formula	case	method	remark	result
F-43m ZnTe host with nitrogen incorporated at 3.12% of the tellurium lattice positions (5.6×10²⁰ cm⁻³)	neutral dopants in a periodic supercell, lattice constants fixed at the undoped r2SCAN+rVV10 values, without SOC	LAK on r²SCAN geometries	not checked against measurements	energy of the L valley above the CBM (undoped) 0.255 eV; change from undoped to doped in the band-edge-referenced energy of the L conduction valley 0.536 eV
F-43m SiGe host with oxygen incorporated at 3.12% of the silicon lattice positions (7.3×10²⁰ cm⁻³)	alloy with chemical order, periodic uncharged dopants, r2SCAN-optimized lattice of the undoped material, site-symmetry group 3m, spin-orbit effects ignored	LAK on r²SCAN geometries	not checked against measurements; another form is close in energy, and other methods may prefer it	energy of the L valley above the CBM (undoped) 0.451 eV; change from undoped to doped in the band-edge-referenced energy of the L conduction valley -0.002 eV
GaSb (F-43m) with 6.25% of the Sb atoms replaced by Se (1.1×10²¹ cm⁻³)	neutral dopants in a periodic supercell, lattice constants fixed at the undoped r2SCAN+rVV10 values, without SOC	TASK on r²SCAN geometries	not checked against measurements	energy of the L valley above the CBM (undoped) 0.225 eV; change from undoped to doped in the band-edge-referenced energy of the L conduction valley 0.230 eV; EΔ − E_CBM (undoped, valley at k = 0.81 kX) 0.683 eV; change with doping in the height above the conduction band edge of the valley lying 0.81 of the way from Γ to X 0.214 eV
F-43m GaSb host with beryllium incorporated at 1.56% of the gallium lattice positions (2.7×10²⁰ cm⁻³)	neutral dopants in a periodic supercell, lattice constants fixed at the undoped r2SCAN+rVV10 values, without SOC	LAK on r²SCAN geometries	not checked against measurements	energy of the L valley above the CBM (undoped) 0.129 eV; change from undoped to doped in the band-edge-referenced energy of the L conduction valley -0.012 eV; EΔ − E_CBM (undoped, valley at k = 0.81 kX) 0.464 eV; change with doping in the height above the conduction band edge of the valley lying 0.81 of the way from Γ to X -0.015 eV
GaP (F-43m) with Sc on 3.12% of the Ga sites (7.7×10²⁰ cm⁻³)	periodic array of neutral dopants, at the undoped r2SCAN lattice, no spin-orbit coupling	r²SCAN	not checked against measurements	energy of the L valley above the CBM (undoped) 0.184 eV; change from undoped to doped in the band-edge-referenced energy of the L conduction valley 0.117 eV; energy separation of the Γ valley from the lowest conduction band minimum in the undoped crystal 0.486 eV
ZnTe (F-43m) with 6.25% of the Te atoms replaced by I (1.1×10²¹ cm⁻³)	neutral dopants in a periodic supercell, lattice constants fixed at the undoped r2SCAN+rVV10 values, without SOC	r²SCAN	not checked against measurements	energy of the L valley above the CBM (undoped) 0.355 eV; change from undoped to doped in the band-edge-referenced energy of the L conduction valley 0.025 eV
F-43m GaP host with tin incorporated at 3.12% of the gallium lattice positions (7.7×10²⁰ cm⁻³)	neutral dopants arranged periodically, fixed undoped r2SCAN cell, without spin-orbit interaction	HSE06 on r²SCAN geometries	not checked against measurements	energy of the L valley above the CBM (undoped) 0.240 eV; change from undoped to doped in the band-edge-referenced energy of the L conduction valley 0.015 eV; energy separation of the Γ valley from the lowest conduction band minimum in the undoped crystal 0.508 eV; change with doping in the energy of the zone-centre valley relative to the conduction band edge 0.014 eV
GaSb (F-43m) with Mg on 6.25% of the Ga sites (1.1×10²¹ cm⁻³)	periodic array of neutral dopants, at the undoped r2SCAN+rVV10 lattice, no spin-orbit coupling	LAK on r²SCAN geometries	not checked against measurements	energy of the L valley above the CBM (undoped) 0.132 eV; change from undoped to doped in the band-edge-referenced energy of the L conduction valley -0.035 eV; EΔ − E_CBM (undoped, valley at k = 0.81 kX) 0.467 eV; change with doping in the height above the conduction band edge of the valley lying 0.81 of the way from Γ to X -0.053 eV